DFT results

formula	system	method	remark	desorption energy of the etch product [eV]
amorphous HfO₂ film surface carrying 6.7 fluorine atoms per nm²	reaction Hf(TMEDA)* + 4 F* → Hf vacancy + HfF4(TMEDA)(g) (TMEDA = tetramethylethylenediamine) at a top Hf atom (originally bonded to 5 F and 1 O), surface area of 1.19 nm² per cell	r2SCAN+rVV10	not checked against measurements; a state may be metastable; one patch of a glass that a learned potential made; the surface is metastable, as it has a lower form	4.32
amorphous AlF₃	reaction AlBr* + 2 F* → Al vacancy + AlF2Br(g) at a top Al atom (originally bonded to 5 F), surface area of 1.39 nm² per cell	HSE06-D3(BJ)//r2SCAN+rVV10	not checked against measurements; one site of one small amorphous model	3.83
bare alpha-Al₂O₃(0001)	reaction AlCl3(NH3)* + 3 H* (on O) → Al vacancy holding 3 H + AlCl3(NH3)(g) at a top Al atom (originally bonded to 3 O), surface area of 1.37 nm² per cell	HSE06-D3(BJ)//r2SCAN+rVV10	not checked against measurements; a state may be metastable	3.12